gas-phase reaction AlHMe2 + NH3 → AlMe2(NH2) + H2 by ωB97M(2)//PBE0-D3(BJ) (remark: not checked against measurements) → reaction enthalpy change, ΔH_rxn (298 K) -87.5 kJ/mol
the gas-phase reaction Mo(MeCp)(CO)2(NO) + SiH(NH2)3 → MoH(CO)2(NO) + Si(NH2)3(cyclo[C(CH3)CHCHCHCH]), second reactant: a molecular model of a hydride on nitride; surface modeled: silicon nitride by r²SCAN-D4//ωB97X-D3(BJ) (remark: not checked against measurements) → enthalpy change from reactants to products at 298 K 304.9 kJ/mol
the gas-phase protolysis CoCp(CO)2 + HCl → CoCl(CO)2 + CpH by r²SCAN-D4//ωB97X-D3(BJ) (remark: the same calculation in ωB97M-V missed its lab check on transition metals' reaction enthalpies) → enthalpy change from reactants to products at 298 K 90.3 kJ/mol
gas-phase reaction cyclo[C(CCH2)CHCHCHCH] → cyclo[C(CCH)CHCHCHCH] + H by rev-vdW-DF2//PBE0-D3(BJ) → molar enthalpy of reaction at 298 K 349.8 kJ/mol
the gas-phase reaction Al(CH3CH(CH2)CH3)3 → Al(CH3CH(CH2)CH3)2(CH3CHCH2) + CH3 by ωB97M(2)//PBE0-D3(BJ) (remark: not checked against measurements) → molar enthalpy of reaction at 298 K 330.7 kJ/mol
gas-phase reaction SiBr2(CH3)2 → SiBr2CH3 + CH3 by r²SCAN+rVV10//PBE0-D3(BJ) (remark: not checked against measurements) → molar enthalpy of reaction at 298 K 352.0 kJ/mol
gas-phase reaction Ir(MeCp)(cod) → Ir(cyclo[CH2CH2CHCHCH2CHCHCH])(MeCp) + H, cod: 1,5-cyclooctadiene by ωB97M-V//PBE0-D3(BJ) (remark: not checked against measurements) → molar enthalpy of reaction at 298 K 384.5 kJ/mol
gas-phase reaction CH3CH(CH3)NCHCHNH → CH3CHNCHCHNH + CH3 by ωB97M-V//PBE0-D3(BJ) → molar enthalpy of reaction at 298 K 298.9 kJ/mol
the gas-phase reaction Ni(MeCp)2 + H2O → Ni(MeCp)(OH) + MeCpH by r²SCAN-D4//PBE0-D3(BJ) (remark: not checked against measurements) → reaction enthalpy change, ΔH_rxn (298 K) 97.5 kJ/mol
gas-phase reaction IrO3 → IrO2 + O by optB88-vdW//PBE0-D3(BJ) (remark: not checked against measurements) → molar enthalpy of reaction at 298 K 487.4 kJ/mol
the gas-phase reaction CH3CH(CH3)NH2 → CH3CHCH3 + NH2 by rev-vdW-DF2//PBE0-D3(BJ) (remark: not checked against measurements) → molar enthalpy of reaction at 298 K 352.0 kJ/mol
the gas-phase reaction GeH3(vinyl) → GeH4 + C2H2 by PBE0-D3(BJ) (remark: not checked against measurements) → reaction enthalpy change, ΔH_rxn (298 K) 178.0 kJ/mol, ΔS of reaction at T = 298 K and p = 1 bar 118 J/(mol K)